Q: What does scalar-relativistic r2SCAN give for the Re–Tl pair (neutral atoms, isolated) (lowest electronic state found, relative to the separate atoms) (remark: not checked against measurements; lacks spin-orbit coupling, which matters here)?
A: The two-body interaction energy at 2 Å separation is 3.815 eV, the two-body interaction energy at 2.2 Å separation is 0.651 eV, the two-body interaction energy at 2.4 Å separation is -0.665 eV and the two-body interaction energy at 2.6 Å separation is -1.265 eV.

Q: What does scalar-relativistic CCSD(T) give for the La–Pb pair (neutral atoms, isolated) (lowest electronic state found, relative to the separate atoms) (remark: not checked against measurements)?
A: The two-body interaction energy at 1.1 Å separation is 252.5 eV.